First-principles data

Task: estimate the r2SCAN+rVV10 result for TlGeI3 [Pnma, orthorhombic].
Answer: Tl root mean square displacement (1D RMSD) at 298 K 0.215 Å, Ge root mean square displacement (1D RMSD) at 298 K 0.159 Å and I root mean square displacement (1D RMSD) at 298 K 0.145 Å